Simulation summary

formula  system  method  remark  net Bader charge of the adsorbed molecule [e]
amorphous Al₂O₃ with 7.2 OH/nm²  HfCl4 adsorbed on a full inhibitor layer of acetylacetone (enol) (bound by Hacac + OH* → C5H7O2* + H2O; 3.6 per nm²), less one molecule per cell,, 1.11 nm² cell  r2SCAN+rVV10  a better pose may have been missed; one patch of a glass that a learned potential made; the slab has a lower form  -0.11